CeCoIn5 [P4/mmm] / r²SCANh (remark: in its own antiferromagnetic order) / magnetization M: 0.00 μB per atom
Ni3 O6 Te1 [R3] / r²SCAN+D3 (remark: in its own antiferromagnetic order) / magnetization M: 0.00 μB per atom
B2 ZrCo [Pm-3m] / HSEsol / magnetization M: 0.50 μB per atom
szomolnokite (FeSO4·H2O) [C2/c] / LAK (remark: in its own antiferromagnetic order) / magnetization M: 0.00 μB per atom